Computed values

Calculations on the reaction O-Cu(hfac)* + H2 → O-CuH* + Hhfac (co-reactant's ligand exchange; following O-H* + Cu(hfac)2 → O-Cu(hfac)* + Hhfac; the grafted Cu is bonded to one O of the surface) on α-cristobalite SiO2(101) with single silanols (one OH per surface Si) at 4.9 per nm² (1.63 nm² surface cell) with r2SCAN+rVV10 yield a H-O distance at the transition state (a bond that the reaction forms) of 1.29 Å, a Cu-H distance at the transition state (a bond that the reaction forms) of 1.60 Å, a H-H distance at the transition state (a bond that the reaction breaks) of 0.95 Å, a Cu-O distance at the transition state (a bond that the reaction breaks, shorter of two) of 1.92 Å, a Cu-O distance at the transition state (a bond that the reaction breaks, longer of two) of 2.99 Å and a lower bound on the transition state's imaginary frequency of 454 cm-1.